LDA gives trigonal GaSc3N3As (P3m1, trigonal) an E_f of -1.2 eV per atom.
LDA gives trigonal Re2Sn3Te10 (P-3m1, trigonal) (remark: doubtful: it includes the strain energy of another functional's geometry) an E_f of 0.1 eV per atom.
optPBE-vdW gives rhombohedral In2S2Te (R3m, rhombohedral) an E_f of -0.5 eV per atom.
PBEsol predicts that ZrCdMg2 (P4/mmm) has an E_f of -0.1 eV per atom.
r²SCAN gives monoclinic C4H7I2NS2 (Cc, monoclinic) an E_f of -0.2 eV per atom.
mBEEF gives monoclinic Mn2CrSe6 (C2/m, monoclinic) (remark: doubtful: it includes the strain energy of another functional's geometry) an E_f of -0.5 eV per atom.
SCAN gives tetragonal CaCdMo2O8 (I-4, tetragonal) (remark: doubtful: it includes the strain energy of another functional's geometry) an E_f of -2.4 eV per atom.
PBEsol gives Fe7Ni (I4/mmm) an E_f of 0.0 eV per atom.
r²SCAN+D3(BJ)-ATM gives orthorhombic Hf5C4As (Immm, orthorhombic) an E_f of -1.0 eV per atom.
PBEsol predicts that orthorhombic MnFe8Pd3 (Pmmm, orthorhombic) has an E_f of 0.1 eV per atom.
r²SCAN+rVV10 predicts that trigonal ZrSn3S7Te (P3m1, trigonal) has an E_f of -0.8 eV per atom.
SevenNet-0 (machine-learned potential) predicts that cubic Au2CoSn (F-43m, cubic) has an E_f of 0.2 eV per atom.
SevenNet-0 (machine-learned potential) predicts that cubic AuPF6 (Fm-3m, cubic) has an E_f of -1.9 eV per atom.
SevenNet-0 (machine-learned potential) gives In2Al10AsP7Sb4 (Cm) an E_f of -0.4 eV per atom.
SevenNet-l3i5 (machine-learned potential) predicts that rhombohedral LaGaO3 (R-3c) has an E_f of -2.7 eV per atom.
r²SCAN gives LiNaBi2Te4 (Imma) (Imma order with 62% unlike pairs) an E_f of -0.6 eV per atom.
BLYP gives hexagonal Zr2NiSbP (P63/mmc, hexagonal) (remark: doubtful: it includes the strain energy of another functional's geometry) an E_f of -0.8 eV per atom.
MACE-MPA-0 (machine-learned potential) predicts that orthorhombic WCuAl (Imma, orthorhombic) has an E_f of -0.1 eV per atom.
WC gives hexagonal AgCoS2 (P63/mmc, hexagonal) (remark: doubtful: it includes the strain energy of another functional's geometry) an E_f of -0.4 eV per atom.
PET-OMAD-S (machine-learned potential) gives La4Ga3 (R-3) an E_f of -0.6 eV per atom.
PET-OMAD-S (machine-learned potential) predicts that monoclinic Au2Cu4Sn3 (C2/m, monoclinic) has an E_f of 0.0 eV per atom.
rVV10 gives monoclinic FeWS2Se2 (C2/m, monoclinic) an E_f of -0.3 eV per atom.
r²SCAN predicts that orthorhombic Sr3PtAl2InGe2 (Amm2, orthorhombic) has an E_f of -0.7 eV per atom.
r²SCAN gives hexagonal HfMnGaC (P-6m2, hexagonal) (remark: doubtful: it includes the strain energy of another functional's geometry) an E_f of -0.4 eV per atom.